At the r²SCAN+rVV10 level, Zn$_{2}$SnSe$_{4}$ in No. 82 (at 300 K) shows a lattice thermal conductivity along the a axis within a single 100 nm grain of 3.7 W/mK, a phonon thermal conductivity in the b direction inside one 100 nm grain of 3.7 W/mK and an intragranular κ$_{lat}$ along the c axis (grain size 100 nm) of 3.1 W/mK. According to r²SCAN+U and HSE06, Fe$_{5}$Si$_{3}$O$_{12}$ in No. 9 (remark: signs depend on the cell's orientation) has a piezo constant e11 of 0.31 C/m², a piezo constant e12 of 0.07 C/m², a piezo constant e13 of 0.05 C/m², a piezo constant e15 of 0.03 C/m², a piezo constant e24 of -0.03 C/m² and a piezo constant e26 of 0.06 C/m².